Calculated properties

formula, case, functional, remark, ¹⁷O C_Q [MHz]
amorphous InGaZnO4 with a low mass density of 5.53 g cm⁻³, "O atom (bonded to 1 In, 1 Ga and 2 Zn; 3.02 Å from the defect) at an O vacancy (charge 0; the missing O was bonded to 1 Ga and 3 Zn; nearest metals Zn at 1.7 Å, Ga at 1.8 Å, Zn at 2.2 Å, Zn at 3.3 Å and Zn at 3.5 Å)", LAK on r2SCAN geometries, such values missed their lab check; a learned potential made the glass, -1.31
amorphous phase of In-Ga-Zn-O with 4:2:3 cation stoichiometry, "O atom (bonded to 1 In, 2 Ga and 1 Zn; to 2 In, 2 Ga and 1 Zn without the defect; 2.80 Å from the defect) at an O vacancy holding one H (charge -1; as H on metal; the missing O was bonded to 2 In and 1 Ga; nearest metals Ga at 1.7 Å, In at 2.1 Å, Zn at 2.7 Å, In at 3.4 Å and Zn at 3.5 Å)", HSE06 on r2SCAN geometries, "such values missed their lab check; a learned potential made the glass; it may ionize in a larger cell; metals trap two of the electrons, and in HSE06 such forms are almost never as stable as charge +1; includes a lasting rearrangement of the glass", -3.97